First-principles data

α-cristobalite SiO2(101) with 4.9 single silanols per nm², band of the bend of OH bonded to B (mixed with the B-O stretch of OH bonded to B; one mode per cell) at the reacting site after the step B-O-H* + Hf(NMe2)4 → B-O-Hf(NMe2)3* + HNMe2 (earlier: BCl3 binds at O-H and loses Cl as HCl, then H2O replaces the grafted group's Cl with OH, releasing HCl (twice)), 1.6 nm² cell by rev-vdW-DF2 (remark: such values missed their lab check in r2SCAN+rVV10; the product may have lower forms) → harm. freq. 1029 1/cm
trifluoroacetylacetone (enol) adsorbed on bare monoclinic HfO2(-111), coverage 0.76 per nm², reacted: split into C5H4O2F3 (on Hf) and H (on O), 1 O-H bond opened by RPBE-D3//r²SCAN+rVV10 (remark: not checked against measurements; other products may be lower) → reactive adsorption energy relative to the gas-phase molecule (negative = exothermic) -2.21 eV